DFT results

amorphous BC4 (3.182 g/cc) | r²SCAN+rVV10 (remark: a learned potential made the glass) | mean coordination 3.99 | mean bond length 1.564 Å | formation energy 0.532 eV/atom | pressure 17 GPa